[r2SCAN+rVV10] one NH3 molecule on free-standing monolayer h-BN with a triangular nine-atom hole (six B and three N) whose 9 rim atoms each carry one H (remark: r2SCAN+rVV10 missed its lab check on the few such cases measured; only a gas that has settled in a well meets a barrier): energy relative to the free gas (at the transition state for passing through) = -0.234 eV
[RPBE-D3(0) on r2SCAN+rVV10 geometries] single CO molecule on pristine free-standing 2D SiO2 (hexagonal bilayer) (remark: r2SCAN+rVV10 missed its lab check on the few such cases measured; partly strain, at r2SCAN+rVV10's lattice constant): energy relative to the free gas (at the transition state for passing through) = 0.95 eV, barrier to pass through the sheet from its physisorption well = 1.07 eV, barrier from its well within the opening to the highest point of its way through = 0.75 eV
[r2SCAN+rVV10] one Ar atom on free-standing graphene with a six-atom hole (one ring) whose 6 rim atoms each carry one H (remark: r2SCAN+rVV10 missed its lab check on the few such cases measured): energy relative to the free gas (at the transition state for passing through) = 2.18 eV, adsorption energy (in its physisorption well, negative if bound) = -0.142 eV, barrier to pass through the sheet from its physisorption well = 2.32 eV
[HSE06-D3(BJ) on r2SCAN+rVV10 geometries] one He atom on free-standing graphene with a ten-atom hole (two fused rings) whose 8 rim atoms each carry one H (remark: r2SCAN+rVV10 missed its lab check on the few such cases measured; partly strain, at r2SCAN+rVV10's lattice constant): energy relative to the free gas (at the transition state for passing through) = 0.058 eV, barrier to pass through the sheet from its physisorption well = 0.082 eV